Computed values

AMSET (on r2SCAN+U's bands) predicts that Ruddlesden–Popper Sr3Ti2O7 has an electron mobility in the cell of 71.6 cm²/(V s) and a μ_h in the photovoltaic cell of 12.4 cm²/(V s).

r2SCAN, quasi-harmonic to first order gives rock-salt YSb in Fm-3m a mean linear thermal expansion coefficient at room temperature from r2SCAN of 10.1 ppm/°C, an average linear thermal expansion coefficient from 300 to 1000 K calculated with r2SCAN of 10.3 ppm/°C, a thermodynamic Gruneisen parameter γ_th at room temperature from the r2SCAN meta-GGA of 1.42 and a thermal pressure coefficient αK_T at room temperature calculated with r²SCAN of 1.90 MPa/K.